First-principles data

We ran HSE06 hybrid DFT on interstitial O near the interface of a-SiO$_2$ on a-InGaZnO$_4$ (interface model 2) (5.2 Å from interface 2 in a-InGaZnO$_4$, bonded to 1 O for q = +2 and to 1 Si + 2 Zn for q = -2) (remark: one site in one model; its depth differs with its charge; this method missed its lab check) and found that its isotropic O-17 hyperfine coupling of the atom with the most spin (charge state -1) is -51.2 MHz.